Computed values

At the DFT-r2SCAN level, ZrWN<sub>2</sub> [P-6m2, #187] shows an E<sub>f</sub> of -0.9 eV atom⁻¹.
At the DFT-r2SCAN level, Hf<sub>4</sub>RhIn [P4/mmm, #123] (+2.4% (001) biaxial strain, out-of-plane dimension fixed) (remark: without LO-TO splitting) shows a highest Γ-point phonon frequency of 163 cm⁻¹.
At the DFT-HSE06 level, TiRh4Zn2Ga [P4/mmm] (remark: doubtful: it includes the strain energy of another functional's geometry) shows an E<sub>f</sub> of -0.9 eV atom⁻¹.
At the DFT-HSE06 level, Ca<sub>2</sub>Mg<sub>2</sub>AsS<sub>2</sub>Cl [Imm2, #44] (keeping the Ca<sub>2</sub>Mg<sub>2</sub>AsSe<sub>2</sub>Cl lattice) shows a theoretical band gap of 2.3 eV.
At the DFT-PBEsol level, Al<sub>7</sub>As<sub>5</sub>Sb<sub>2</sub> [I-4m2, #119] shows an average volume per atom of 25 Å3/atom.
At the DFT-HSE06 level, cinnabar-type mercuric telluride ((11-20)-plane biaxial strain: +1%) shows a strain component in the direction normal to (11-20) of -0.152 %.
According to MACE-MPA-0 (machine-learned potential), Ti4AlO2S [P-6m2] (remark: doubtful: it relaxed to a cell whose proportions differ from the given one's by over 8%) has an E<sub>f</sub> of -1.7 eV atom⁻¹.
According to PET-OMat-S (machine-learned potential), CaGe<sub>2</sub>O<sub>5</sub> [P-1, #2] ((100)-plane biaxial strain: -2%) has a strain energy per atom of 7.952 meV per atom and an average in-plane normal stress (+ tensile, − compressive) of -5.478 GPa.